Calculated properties

formula	symmetry	case	theory	remark	ionization potential [eV]
Cs2AgAuTe2	P-6m2	(11-20) surface, 4.7 Å film	DFT (r2SCAN)	-	3.81
copper sesquioxide	No. 43	(110) slab, 11.2 Å thick	DFT (r2SCAN)	-	7.27
MgBa2SO6	No. 225	(110) slab, 5.5 Å thick	optB88-vdW	-	4.44
SnPb4Se2Te3	No. 12	(010) slab, 4.4 Å thick	DFT (r2SCAN)	-	4.95
InSbGeTe4	R3m	sheet, 1 layer	DFT (LDA)	doubtful	5.43
ordered In0.5Ga0.5S	No. 11	(010) slab, 9.2 Å thick	DFT (PBEsol)	-	4.90
Hg3STe2	No. 36	(010) slab, 11.5 Å thick	r2SCAN+D3(BJ)	-	5.29
calcium fluorotitanate	No. 225	(001) slab, 16.5 Å thick	DFT (PBEsol)	-	9.41
PdN2O6	No. 14	2D sheet, 2L	v2-sregTM	-	7.05
MgHgTe2	I-42d	(110) surface, 6.8 Å film	DFT (LDA)	-	5.50
BiAgSrSe3	No. 11	(010) slab, 4.2 Å thick	DFT (PBEsol)	-	5.12
Sn2BaRb2Se4	No. 12	(010) slab, 8.5 Å thick	TASK	-	3.80
chromic chloride	-	2D sheet	HSEsol	-	8.37
ordered ZrS1.75Se0.25	No. 8	2D sheet, 1 ML	rVV10	-	6.43
ZrLa2CaO6	No. 14	(010) slab, 9.0 Å thick	DFT (PBEsol)	-	5.34
Pt2SSe3	-	sheet	hybrid DFT (HSE06)	-	6.30